Simulation summary

Task: estimate the rev-vdW-DF2 result for the reaction Mo((CH3)3CN)(N(CH3)2)* → Mo((CH3)3CN)* + N(CH3)2* on Mo/Si-terminated tetragonal MoSi2(110) (remark: this method puts whole depositions too far uphill).
Answer: reaction energy with each species adsorbed separately 1.17 eV